Formula & Space group & System & Method & Result \\
\hline
orthorhombic Bi$_2$In$_5$Sb & Fmmm & no spin & r²SCAN+rVV10 & enthalpy of formation 0.03 eV per atom \\
tetragonal Pd$_7$LiAs$_2$ & I4/mmm & - & r2SCAN & crystal density 9.47 g cm⁻³; E$_{hull}$ (compound itself excluded from the hull) 55 meV per atom; cohesion energy 3.97 eV per atom; density of states at the Fermi level 0.36 per eV per atom \\
orthorhombic lead(II) oxide (PbO) & Pmn2$_1$ & - & the RPA on parting layers (on PBEsol's orbitals, with r²SCAN+rVV10's spacing and relaxation) & RPA interlayer binding energy 20.0 meV/Å² \\
perovskite GaHoO$_3$ & - & - & r2SCAN & enthalpy of formation -3.02 eV per atom \\
tetragonal ordered Mg$_{0.5}$Zn$_{0.5}$Te(112) surface & P$\bar{4}$m2 & - & the study of adsorption in HSE06 (starting from r²SCAN+rVV10's structures) & HSE06 adsorption energy of CO -0.36 eV \\
tetragonal VNb$_2$O$_6$ & P4$_2$/mnm & - & r2SCAN & magnetic moment 0.00 Bohr magnetons per atom \\
monoclinic Nb$_7$LaO$_{12}$ & P2$_1$/c & Ag interstitial defect & the study of a defect in HSE06 (with r²SCAN's lattice and size correction) & donor level below the CBM (HSE06) 0.42 eV; HSE06 acceptor ionisation energy of the defect, measured from the top of the valence band 0.81 eV; HSE06 depth of the defect's deepest level from the nearer band edge 0.42 eV \\
Sc2AgGe2 & P4/mbm & neutral Sc vacancy & r2SCAN & change in net spin moment caused by a single vacancy 0.00 Bohr magnetons \\
La3RuGe3 & Cmcm & (010) surface & r2SCAN & surface formation energy 0.99 J m⁻² \\
trigonal lutetium oxysulfide (Lu$_2$O$_2$S) & P$\bar{3}$m1 & - & r²SCAN+D4 & bulk modulus B$_0$ 139 GPa \\
rhombohedral SnMn$_2$MgO$_6$ & R3 & transition: Curie & HSE06 fit to orders, Monte Carlo & T$_C$ (HSE06, energy mapping) 107 K \\
Rb3AuSn4 & Pmmn & - & r2SCAN & energy cost of the most favourable interchange of two atoms of different species 1.48 eV \\
orthorhombic AgNi$_2$La$_2$ & Cmmm & - & r2SCAN & crystal density 7.61 g cm⁻³; E$_{hull}$ (compound itself excluded from the hull) -12 meV per atom; cohesion energy 4.30 eV per atom; density of states at the Fermi level 0.80 per eV per atom \\
orthorhombic Ga$_6$Ni$_5$ & Immm & - & r2SCAN & shear modulus 62 GPa; modulus of elasticity 163 GPa \\
TaS3 & C2/m & - & r²SCAN+rVV10 & exfoliation energy E$_{exf}$ (dispersion term omitted) 3.9 meV/Å² \\
ScTi3C4 & Pm-3m & - & r2SCAN & magnetic moment 0.00 Bohr magnetons per atom \\
orthorhombic Y$_4$Ge$_5$Si$_2$ & C222$_1$ & - & r2SCAN & bulk modulus B$_0$ 82 GPa \\
tetragonal Nb$_4$TiC$_4$(001) surface & I4/m & - & r2SCAN & F adsorption energy (r2SCAN) -1.57 eV \\
monoclinic AlCdCuTe$_3$ & Cm & - & r²SCAN+rVV10 & calculated minimum direct band gap 0.99 eV \\
cubic InNi$_4$Zr & F$\bar{4}$3m & - & r2SCAN & shear modulus 74 GPa; modulus of elasticity 196 GPa \\
monoclinic Zr$_3$GaTe$_3$ & P2$_1$/m & - & r2SCAN & shear modulus 38 GPa; modulus of elasticity 93 GPa \\
monoclinic CuHf$_2$Ge$_2$(31$\bar{1}$) surface & C2/m & - & r2SCAN & work function 4.31 eV \\
MoSi2-type AlAu$_2$ & I4/mmm & - & r2SCAN & shear modulus 30 GPa; modulus of elasticity 85 GPa \\
monoclinic CoZrHfAs(111) surface & P2$_1$/m & - & r2SCAN & work function 3.98 eV \\
cubic Ni$_2$Ac & Fd$\bar{3}$m & - & r2SCAN & magnetic moment 0.00 Bohr magnetons per atom \\
hexagonal thorium dichloride (ThCl$_2$) & P6$_3$/mmc & - & r²SCAN+rVV10 & shear modulus 18 GPa; modulus of elasticity 45 GPa \\
InSn2Br5 & I4/mcm & - & r2SCAN & shear modulus 7 GPa; modulus of elasticity 19 GPa \\
cubic ordered Ga$_{0.75}$Al$_{0.25}$Sb & P$\bar{4}$3m & - & r2SCAN & bulk modulus B$_0$ 54 GPa \\
MgTeO4 & P2/c & - & r²SCAN+rVV10 & bulk modulus B$_0$ 146 GPa \\
KV3O7 & Pmmn & - & r²SCAN+U & crystal density 3.14 g cm⁻³; E$_{hull}$ (compound itself excluded from the hull) 30 meV per atom \\
boron oxide-I & - & - & PBE0 & magnetic moment 0.00 Bohr magnetons per atom \\
cubic BeCd$_3$S$_4$ & P$\bar{4}$3m & - & r²SCAN+rVV10 & magnetic moment 0.00 Bohr magnetons per atom \\